Simulation summary

r²SCAN+SOC predicts that Sb substituting for P in Ti4CP2N in P-3m1 (1 in 8) has an electronic density of states near the Fermi level (within about 0.4 eV) of 0.418 states/eV per atom.
PBEsol gives W incorporated on the Nb sublattice in Zr3NbC2N2 in R-3m (substitution level 1/4) an electronic density of states near the Fermi level (within about 0.4 eV) of 0.305 states/eV per atom.
r2SCAN gives Sc4Pd2AuGa in R-3m an electronic density of states near the Fermi level (within about 0.4 eV) of 0.648 states/eV per atom.
r2SCAN predicts that V2MoB6 in P6/mmm has an electronic density of states near the Fermi level (within about 0.4 eV) of 0.393 states/eV per atom.
AM05 predicts that Ga incorporated on the Ge sublattice (site 1 of 2) in SrLaRu2Ge2 in P4mm (substitution level 1/8) has an electronic density of states near the Fermi level (within about 0.4 eV) of 0.646 states/eV per atom.
r²SCAN+D3(BJ)-ATM predicts that Ga incorporated on the Zn sublattice (site 3 of 3) in Sr5Zn6 in C2/m (substitution level 1/18) has an electronic density of states near the Fermi level (within about 0.4 eV) of 0.775 states/eV per atom.
r2SCAN predicts that Li substituting for Mg in MgLaPd4In2 in R-3m (1 in 4) has an electronic density of states near the Fermi level (within about 0.4 eV) of 0.467 states/eV per atom.
rev-vdW-DF2 predicts that Cu3Sn in P6_3/mmc has an electronic density of states near the Fermi level (within about 0.4 eV) of 0.258 states/eV per atom.
HSE06 gives Sn incorporated on the Ge sublattice in Ti4Co7Ge6 in Im-3m (substitution level 1/12) an electronic density of states near the Fermi level (within about 0.4 eV) of 0.583 states/eV per atom.
HSE06 gives Ga substituting for Ge in NbNiGe in I4/mmm (1 in 10) an electronic density of states near the Fermi level (within about 0.4 eV) of 0.480 states/eV per atom.
rMS-RPBEl predicts that a neutral vacant In site in Au3In4 in I-43d (28-site supercell) (remark: doubtful) has an electronic density of states near the Fermi level (within about 0.4 eV) of 0.317 states/eV per atom.
HSE06 gives Sn incorporated on the In sublattice in Hf10In3Sb3 in P-62m (substitution level 1/6) an electronic density of states near the Fermi level (within about 0.4 eV) of 0.462 states/eV per atom.